Simulation summary

Formula & Symmetry & Functional & Near-Fermi-level density of states (DOS, window half-width ≈ 0.2 eV) [states/eV per atom] & Spin polarisation in the vicinity of the Fermi level [%] & Largest local magnetic moment (spin contribution) [Bohr magnetons] \\
\hline
Ni$_{5}$Pd & P$\bar{6}$m2, no. 187 & LDA & 1.982 & -80.50 & 0.643 \\